Computed values

[r2SCAN+rVV10] Bi2/H-Si(111), with one H on every top Si atom, most favorable lying-down configuration: shortest intracluster Bi–Bi distance = 2.66 angstrom, distance to the nearest surface H atom = 3.14 angstrom, net Bader charge of the cluster = 0.05 e, Hirshfeld net spin population N↑ − N↓ of the cluster = 0.0 Bohr magnetons, adhesion energy relative to the free cluster frozen in its supported geometry (positive = bound) = 0.24 eV
[PBE0-D3(BJ)//ωB97X-D3(BJ)] gas-phase dissociative ionization e⁻ + In(MeCp)Me2 → InMe2⁺ + MeCp + 2 e⁻ (remark: not checked against measurements): 0 K thermochemical limit for the reaction = 8.24 eV